Simulation summary

Calculations on RaFAt in P4/nmm, #129 with r2SCAN+rVV10+SOC yield a calculated band-gap energy of 2.8 eV. With mBEEF, we obtain for the (110) surface of Zr3Fe2Cu in P4/mmm (8.8 Å film) a density of electronic states g(E) within roughly 0.2 eV on either side of the Fermi level of 0.791 states/eV per atom. Calculations on yttrium indium phosphide (YIn<sub>15</sub>P<sub>16</sub>) in Im-3m, #229 with r2SCAN yield a density of electronic states g(E) within roughly 0.4 eV on either side of the Fermi level of 0.442 states/eV per atom. With PBEsol, we obtain for a (001) slab of cadmium selenide (CdSe) in P4<sub>2</sub>/mnm, #136 (film 8.6 angstroms in thickness) an E<sub>vac</sub> − E<sub>CBM</sub> of 4.3 eV. When CdSe (P63mc) is measured, the electron affinity is 4.95 eV (approximate value). With PET-OMAD-S (machine-learned potential), we obtain for a (100) slab of scandium rhodium silicide (ScRh<sub>2</sub>Si<sub>2</sub>) in I4/mmm, #139 (film 3.9 angstroms in thickness) a surface energy σ of 2.0 J/m^2. Calculations on K2NiF4-type distrontium ruthenate(100) surface (film 9.6 angstroms in thickness) with HSE06 yield a vacuum work function of 3.6 eV. Calculations on La<sub>4</sub>AgZn<sub>2</sub>Al intermetallic in C2/m, #12 with HSE06 (remark: doubtful: it includes the strain energy of another functional's geometry) yield a formation energy of -0.3 eV/atom. Calculations on Zr3TaSe8 in R-3m with HSE06+D3(BJ) yield a calculated band-gap energy of 0.0 eV. With r2SCAN+SOC, we obtain for Y2CuZnAs2O2 in P-4m2 a density of electronic states g(E) within roughly 0.4 eV on either side of the Fermi level of 0.201 states/eV per atom. With PBEsol, we obtain for a neutral Si vacancy in Ge<sub>3</sub>Si in R-3, #148 (64-site supercell, μ_Si at the Si-rich limit) an E<sub>f</sub> of 0.4 eV. With PBEsol, we obtain for Ir substituting for Co in CoPO4 in Pnma (1 in 8) (remark: not the ground state) a calculated electronic gap between occupied and empty levels of 0.000 eV. With r2SCAN, we obtain for LaSc<sub>5</sub>Al<sub>4</sub> intermetallic in P4/mmm, #123 a formation energy of -0.4 eV/atom. With DD-RSH-CAM, we obtain for neutral antisite As on the P sublattice (site 1 of 3) in Al<sub>6</sub>P<sub>3</sub>As<sub>2</sub>Sb in Cm, #8 (36-atom supercell) a calculated largest gap near E<sub>F</sub> of 1.597 eV and a calculated electronic gap between occupied and empty levels of 1.597 eV. With v2-sregTM, we obtain for a (11-20) slab of indium bismuth telluride (InBiTe<sub>2</sub>) in R-3m, #166 (film 9.0 angstroms in thickness) a calculated minimum direct energy gap of 0.503 eV. With r2SCAN, we obtain for a neutral Ga vacancy (site 3 of 3) in indium gallium phosphide (InGa<sub>5</sub>P<sub>6</sub>) in P2, #3 (24-atom supercell) an average displacement of first-nearest-neighbor atoms away from the defect site of -0.102 Å and a largest host-atom relaxation distance of 0.124 Å. With PBEsol, we obtain for Co<sub>2</sub>IrNi<sub>3</sub>GeSi<sub>5</sub> in Pmm2, #25 a net spin moment of 0.1 Bohr magnetons per atom.